## bixbyite In2O3, Se_O, ground-state configuration in each charge state
HSE06 hybrid DFT results
remark: not checked against measurements
algebraically smallest eigenvalue of P_ij, the elastic dipole tensor, in the 0 charge state (positive if the crystal expands): 14.5 eV
median of the three elastic dipole tensor eigenvalues for the defect with charge 0 (positive when the crystal tends to expand): 17.6 eV
P_1 in the 0 charge state (elastic dipole principal values ordered P_1 ≥ P_2 ≥ P_3, positive for dilatation of the crystal): 26.0 eV

## SiCl3CH2CH3···AlH(C2H5)2 product complex formed by gas-phase ligand exchange between SiHCl3 and Al(C2H5)3, spin multiplicity 1
ωB97X-D3(BJ) results
r_Al–H (bond formed during the reaction): 1.60 Å
Al–H Mayer BO (bond made in the reaction): 0.95

## tetragonal (P42/nmc) ZrO2 co-doped with La on 3.12% and Y on 3.12% of the cation sites, with compensating vacancies on 1.56% of the O sites, cell and ions relaxed to zero stress, single Zr30LaYO63 SQS cell
DFT (PBEsol) results
remark: the same calculation in r2SCAN+rVV10 missed its lab check
mean strain-clamped static permittivity, electronic plus ionic: 50.0
minimum principal value of the static relative permittivity tensor at fixed strain: 22.6
intermediate principal value of the clamped static dielectric tensor: 56.9
largest eigenvalue of the static dielectric tensor at fixed strain: 70.6

## OH adsorbed on Si-terminated NbSi2(10-12)
RPBE//rev-vdW-DF2 results
remark: the same calculation in rev-vdW-DF2 missed its lab check
formation energy (reference species: H2O(g), H2(g)): -0.83 eV

## amorphous organosilicate dielectric (SiCOH) with a CH2 bridge fraction of 0.25 (model composition Si32C16O48H32), one CO molecule, passing through a ring of 7 Si, 1 C and 6 O at one cell's bottleneck, centered 2.02 Å from the nearest atom of the glass before gas insertion, closest approach O to H 2.13 Å
r²SCAN+rVV10 results
remark: not checked against measurements; the glass is a bond-switching model
E_a for permeation (highest transition state on the easiest route through the glass vs. the free gas): 1.00 eV
energy barrier for diffusion along the easiest path through the glass (highest point minus lowest-energy site): 1.29 eV
permeation-barrier zero-point correction ΔE_ZPE: 0.05 eV

## amorphous mixed oxide of indium, gallium and zinc in the atomic proportions 2:3:1, O atom (bonded to 3 Ga; 2.63 Å from the defect) at an O vacancy holding two H (charge 0; as two H on metals; the missing O was bonded to 1 In and 2 Ga; nearest metals Ga at 1.8 Å, In at 2.1 Å, Ga at 2.5 Å, Zn at 3.3 Å and Ga at 3.4 Å)
r2SCAN meta-GGA results
remark: not checked against measurements; a learned potential made the glass; with the core hole its sign may differ
O 1s BE shift (initial state only) vs. mean O BE of the defect-free film: -0.71 eV
ΔE_B(O 1s, initial state) with respect to the same site in the defect-free cell: 0.02 eV

## gas-phase dissociative ionization e⁻ + AlMe2(acac) → AlMe2⁺ + acac + 2 e⁻, acac: acetylacetonato
ωB97M-V//ωB97X-D3(BJ) results
remark: not checked against measurements
thermodynamic threshold (T = 0 K): 11.98 eV

## SiCl adsorbed on Ru/Si-terminated CsCl-type RuSi(110), supercell area of 0.97 nm²
RPBE//rev-vdW-DF2 results
remark: not checked against measurements
E_f/adsorbate (mean) at 9.3 per nm², gas references SiH4, HCl and H2: -0.48 eV
E_f/adsorbate (mean) at 10.3 per nm², gas references SiH4, HCl and H2: -0.29 eV